Formula, Symmetry, System, Theory, Remark, Result
gas-phase reaction Ta(NtBu)(NEtMe)3 + H2 → Ta(NtBu)H(NEtMe)2 + HNEtMe, -, -, r2SCAN-D4//PBE0-D3(BJ), not checked against measurements, 298 K reaction enthalpy 84.7 kJ mol⁻¹
a-InGaZnO4 obtained at a quenching rate of 3 K ps⁻¹, -, "O atom (bonded to 1 In, 1 Ga and 2 Zn; 2.83 Å from the defect) at an O vacancy holding two H (charge +2; as one H on metal and a hydroxyl; the missing O was bonded to 3 In and 1 Zn; nearest metals In at 2.1 Å, In at 2.1 Å, In at 2.6 Å, Zn at 2.7 Å and Ga at 3.2 Å)", r2SCAN meta-GGA, "not checked against measurements; a learned potential made the glass; without the cell's charged background, about 0.2 eV higher per unit of positive charge; with the core hole its sign may differ", "initial-state O 1s core-level binding energy shift relative to the O average in the defect-free film 0.83 eV; initial-state contribution to the O 1s binding energy shift, referenced to the same atom with no defect present 0.39 eV"
CH2(ads) → CH(ads) + H(ads) on the Rh(111) surface, -, -, rev-vdW-DF2, not checked against measurements, "energy change of the surface reaction, each species adsorbed on its own -0.59 eV"
alpha-Ge, -, "Al at a substitutional site neighboring the F interstitial, at the measured lattice, charge -2, atom: Ge with 3 Ge at 2.41 to 2.47 Å, 1 Al at 2.45 Å and 1 F at 2.81 Å, 2.4 Å from the defect", HSE06 ΔSCF on r2SCAN geometries, such values missed their lab check; one k-point can split like atoms by about 0.3 eV, Ge 2p core-electron binding energy shift (ΔCEBE) relative to the pristine lattice -1.00 eV
ScSi(021), "Cmcm, no. 63", "outer planes as cut: Si/Si/Sc/Sc at depths of 0.0/0.5/1.6/1.8 Å, axes: 4.0 × 9.9 × 3.7 Å", optB88-vdW//rev-vdW-DF2, not checked against measurements, surface formation energy (at mid-range chemical potentials) 2.07 J/m^2
am-SiO2 with a surface OH concentration of 4.1 per nm², -, "Hf atom (in C9H24HfN3; bonded to 3 N, and to O of the surface) of the adsorbed product of the step O-H* + Hf(NEtMe)4 → O-Hf(NEtMe)3* + HNEtMe, adsorbate coverage of 0.69 per nm²", PBEsol ΔSCF on r2SCAN+rVV10 geometries, "not checked against measurements; one small patch, and a learned potential made the glass; the surface is metastable, as it has a lower form; the product may have lower forms; less sure for a transition metal in a compound", ΔBE(Hf 4f7/2) vs. Hf bonded to 4 N in Hf(NEtMe)4(g) 1.01 eV
gas-phase reaction Be(NEt2)2 → Be(NHEt)(NEt2) + C2H4, -, -, CCSD(T)//PBE0-D3(BJ), not checked against measurements, single-step enthalpy barrier at 298 K 287.6 kJ mol⁻¹
4H-SiC, -, "Ti atom occupying a C lattice site, 4H polytype, hexagonal C site, charge state +2, Ti relaxed off-center, resembling a vacancy-interstitial pair, free-carrier scattering neglected, defect concentration 1×10²⁰ cm⁻³, directionally averaged", HSE06 (partly with r2SCAN force constants) + T-matrix and Boltzmann transport, "the same calculation in r2SCAN missed its lab check on dopants that give free carriers; the defect's scattering is probably a little low; from a small supercell, whose images affect the defect strongly", κL at 200 K 279 W m-1 K-1; κL at 400 K 121 W m-1 K-1; κL at 600 K 84.3 W m-1 K-1
amorphous oxide with a metal composition of In:Ga:Zn = 2:2:1, -, undefected, r2SCAN ΔSCF, such values missed their lab check; a learned potential made the glass, "change in the mean binding-energy difference O 1s less Ga 2p (relative to crystalline β-Ga2O3, mean over 8 quenched samples) -0.31 eV; change in the mean binding-energy difference O 1s less Ga 2p (relative to crystalline β-Ga2O3, lowest of 8 quenched samples) -0.42 eV; change in the mean binding-energy difference O 1s less Ga 2p (relative to crystalline β-Ga2O3, highest of 8 quenched samples) -0.23 eV; 1σ of Δ⟨EB(O 1s) − EB(Ga 2p)⟩ over 8 quenched samples 0.05 eV; change in the mean binding-energy difference O 1s less In 3d (relative to crystalline In2O3, mean over 8 quenched samples) 0.08 eV; change in the mean binding-energy difference O 1s less In 3d (relative to crystalline In2O3, lowest of 8 quenched samples) -0.02 eV"
4-layer stack of BN in Ab Bc Cb Ba stacking, -, "atomic planes listed from the bottom, A/B/C for anions and a/b/c for cations", rev-vdW-DF2, not checked against measurements, in-plane lattice constant held at the single-layer value 2.509 Å; binding energy per interface between layers 21.08 meV Å⁻²; electrostatic potential difference (vacuum above minus vacuum below) 276.2 mV; OOP 2D polarization (positive when pointing up) 2.446 pC/m
gas-phase DEA reaction SiHFBr2 + e⁻ → SiHBr2⁻ + F, -, -, ωB97M-V//ωB97X-D3(BJ), not checked against measurements, minimum energy thermochemically required for the reaction at 0 K 3.88 eV
Rh2B, Pnma, "r2SCAN structure, axes b < a < c", PBEsol + Boltzmann transport with a constant relaxation time, the same calculation in r2SCAN missed its lab check on Hall coefficients for a constant mean free path; a component's sign depends on the scattering that is assumed, "ordinary Hall effect (OHE) coefficient in a weak a-axis magnetic field at 295 K (negative for electrons) 0.092 ×10⁻¹⁰ m³/C; normal Hall coefficient at 295 K (low field along b, negative for n-type conduction) -1.78 ×10⁻¹⁰ m³/C; low-field ordinary Hall coefficient RH at 295 K for B ∥ c 2.41 ×10⁻¹⁰ m³/C; orientationally averaged weak-field ordinary Hall coefficient at 295 K 0.239 ×10⁻¹⁰ m³/C"
180° DW on (10-10) in wurtzite-type AlP, -, "zigzag-oriented inversion boundary, IDB* structure", r2SCAN+rVV10, not checked against measurements; small changes of the gap are unreliable, "calculated bandgap (of a single domain, on the supercell's k-mesh) 2.30 eV; calculated bandgap (with the walls, on the supercell's k-mesh) 2.27 eV; valence-band offset relative to a single domain 0.01 eV; ΔE_CBM (vs. single domain) -0.01 eV"
β-Si3N4(0001) with 6.0 NH2 and 6.0 NH per nm², -, "band of the rock of NH2 bonded to Si (one mode per cell) at the reacting site after the step N-H* + SiMe2(NMe2)2 → N-SiMe2(NMe2)* + HNMe2, 1.5 nm² cell", GGA-PBEsol, such values missed their lab check in r2SCAN+rVV10; the product may have lower forms, harmonic normal-mode frequency 878 cm-1
monoclinic P21/c ZrO2 co-doped with Sr (3.12%) and W (3.12%) on the cation sublattice, -, "zero stress, one Zr30SrWO64 special quasirandom structure (SQS)", r2SCAN+rVV10, not checked against measurements, shortest pseudocubic lattice parameter 5.137 Å; length of the middle pseudocubic axis 5.243 Å; longest cell edge in the pseudocubic setting 5.281 Å
gaseous Zn(GeH3)Cl, -, name: chloro(germyl)zinc, ωB97X-D3(BJ), -, ZPVE 0.674 eV; lowest harmonic vibrational frequency 81 cm-1; highest harmonic vibrational frequency 2175 cm-1
the gas-phase dissociative ionization e⁻ + LaH2(OH) → LaH(OH) + H⁺ + 2 e⁻, -, -, B2GP-PLYP-D3(BJ)//ωB97X-D3(BJ), not checked against measurements, minimum energy thermochemically required for the reaction at 0 K 16.32 eV
"barium-doped ZrO2 in the polar Pca2_1 phase, Ba on 9.38% of cation sites with compensating V_O on 4.69% of O sites", -, "at zero stress, single quasirandom Zr29Ba3O61 supercell without domain walls, tensor axes: 1 long axis, 3 along P (P = 0 in fluorite)", GGA-PBEsol, not checked against measurements; the polar phase is strongly distorted, C11 267 GPa; C22 300 GPa; C33 315 GPa; C23 109 GPa; C13 97 GPa; C12 109 GPa
Al4Ca, "I4/mmm, no. 139", "randomly located aluminum vacancy defects (V_Al), 6.0 defects per 100 lattice sites, i.e. 8% of the Al sublattice", GGA-PBEsol, "the lattice partly rebuilt itself on relaxing; a cell changed shape, which a film might not allow", "g(EF), electronic density of states per atom at the Fermi level 0.33 states/(eV atom)"
amorphous HfO2 film surface with an areal OH density of 6.7/nm², -, "reaction Ru(chd)(CO)3 → Ru(chd)(CO)2* + CO (Ru(chd)(CO)3 = tricarbonyl(1,3-cyclohexadiene)ruthenium), cell footprint 1.19 nm²", r2SCAN+rVV10, this method missed its lab check on barriers; one patch of a glass that a learned potential made, activation barrier from the adsorbed state 1.44 eV; ETS − E(separated reactants) 0.39 eV
bare Ru(0001), -, "ordered monolayer of the phosphonic acid C4H11O3P (R-PO(OH)2 → RPO3H* + ½ H2, R = butyl), 3.17 molecules per nm², 1 per cell", r2SCAN+rVV10 on rev-vdW-DF2 geometries, not checked against measurements, "ΔE_rxn per molecule (vs uncoated surface + gas, negative if favourable) -2.61 eV; work function of the bare surface 5.17 eV"
gas-phase reaction Zr(NMe2)3(NEtMe) → Zr(NMe2)2(NEtMe) + NMe2, -, -, ωB97M(2)//PBE0-D3(BJ), not checked against measurements, enthalpy of bond dissociation at 298 K 375.6 kJ mol⁻¹
isolated neutral Co–Pd diatomic system, -, "lab energies for Pd on stationary Co, classical scattering off the repulsive wall of the lowest electronic state found", scalar-relativistic r2SCAN, not checked against measurements, nuclear stopping cross-section εn at an incident energy of 281 eV 500 eV Å²; nuclear stopping cross-section εn at an incident energy of 842 eV 952 eV Å²; nuclear stopping cross-section εn at an incident energy of 2806 eV 1780 eV Å²; nuclear stopping cross-section εn at an incident energy of 8417 eV 2920 eV Å²
amorphous Ru46W28N26 with one Ru atom replaced by Cu, -, "mean across local environments, one per site", r2SCAN meta-GGA, not checked against measurements; a learned potential made the glass; only 2 sites gave a value; sites were chosen for an easy hop of the host's atom, "Eb(solute–V_Ru), neighbouring pair, positive for attraction 0.20 eV"
Al8Mo3, "C2/m, no. 12", "Mo vacancy, Mo 2a site, β = 101°", LAK + defect scattering theory, "not checked against measurements; only the initial slope, as a whole at.% may add far less; may not be converged with the cell's size", isotropic average of the dilute-limit defect resistivity per at.% 182 μΩ cm per at.%
dissociation of adsorbed Mo(NH2)(CO)2 into adsorbed Mo(NH)(CO)2 and H on Mo/N-terminated β-Mo2N(001), -, -, optB88-vdW//rev-vdW-DF2, this method puts whole depositions too far uphill; the surface itself rearranges, "energy change of the surface reaction, each species adsorbed on its own 0.47 eV"
wurtzite BeO containing 8.33 at.% magnesium relative to total cations, -, "unstressed single-domain crystal, disorder represented by a single Be44Mg4O48 quasirandom cell", r2SCAN meta-GGA, not checked against measurements, "d33 2.1 pm/V; d31 -0.9 pm/V; d15 -0.6 pm/V; piezoelectric strain coefficient d33,f of a laterally clamped film, along c 1.61 pm/V"
otherwise H-passivated Si(110) surface, -, "reaction Ge2H6(g) → Ge2H5* + H* (dissociative adsorption) at two top atoms that surface each other across a trough (bare Si and bare Si), cell cross-section 1.25 nm² parallel to the surface", transition-state theory on rev-vdW-DF2//r2SCAN+rVV10, r2SCAN+rVV10 missed its lab check on barriers; a barrierless path may exist, log10 of the reaction rate per free site in s⁻¹ from the gas at 1 Torr and 400 °C 4.3; log10 of the reaction rate per free site in s⁻¹ from the gas at 1 Torr and 600 °C 3.7; log10 of the reaction rate per free site in s⁻¹ from the gas at 1 Torr and 800 °C 3.3; log10 of the reaction rate per free site in s⁻¹ from the gas at 1 Torr and 1000 °C 3.1
acid dissociation [SnF2(OH)2(H2O)2] ⇌ [SnF2(OH)3(H2O)]⁻ + H⁺ in water, -, -, LC-ωPBE-D3(BJ)/SMD//B3LYP-D4 with no outer waters and a literature proton hydration energy, the same calculation in ωB97M-V/SMD missed its lab check; the method's mean absolute error on like measurements is 4.1 log units, −log₁₀ Ka (T = 25 °C) 3.9
a regular Si-O bond near the interface of amorphous La2O3 on amorphous SiO2, -, "2.7 Å into the amorphous SiO2 from interface 1, total charge 0, reaction: Si-O + H2 → Si-H + H-O", r2SCAN meta-GGA, one path at one site in one model; may include a change elsewhere in the stack; not checked against measurements, "energy change from the isolated neutral site and gaseous H2 to the initial state 0.45 eV; TS energy referenced to the separated reactants, neutral site and gas-phase H2 2.32 eV; EFS − E(site⁰) − E(H2, gas) 0.56 eV"
In_i in amorphous Si4O5N2, -, "charge state +3, EF at midgap, averaged over the lowest-energy site of each cell", r2SCAN meta-GGA, not checked against measurements; a learned potential made the glass, dissolution energy relative to bulk In 5.92 eV; solution energy (atomic In reference) 3.52 eV
amorphous oxide with a metal composition of In:Ga:Zn = 2:1:1, -, "Zn atom (bonded to 4 O; 3.62 Å from the defect) at an O vacancy (charge 0; the missing O was bonded to 1 In and 2 Ga; nearest metals In at 1.5 Å, Ga at 1.7 Å, Ga at 2.8 Å, Zn at 3.2 Å and Zn at 3.3 Å)", r2SCAN meta-GGA, not checked against measurements; a learned potential made the glass; with the core hole its sign may differ, "initial-state Zn 1s core-level binding energy shift relative to the Zn average in the defect-free film 0.10 eV; initial-state contribution to the Zn 1s binding energy shift, referenced to the same atom with no defect present 0.10 eV"